{"formula": "CaMg2Rh", "sg": "Pnma", "case": "neutral Mg-on-Ca antisite, 32-atom cell, from the pure elements", "xc": "r2SCAN+SOC", "remark": "doubtful: it includes the strain energy of another functional's geometry", "formation energy [eV]": 0.45}
{"formula": "HgZn4S2Te3", "sg": "R3m", "case": "v_{S}× center (site 2 of 2), 40-atom cell, from the pure elements", "xc": "LDA", "remark": "doubtful: it includes the strain energy of another functional's geometry", "formation energy [eV]": 4.03}
{"formula": "titanium vanadium oxide TiV3O8", "sg": "Pm", "case": "Va_{O}× center (site 4 of 8), 24-atom cell, from the pure elements", "xc": "r²SCAN", "formation energy [eV]": 4.54}
{"formula": "titanium tantalum carbide TiTa5C3", "sg": "R3", "case": "O_{i}× center, 36-atom cell, from the pure elements", "xc": "GGA-PBEsol", "formation energy [eV]": -3.37}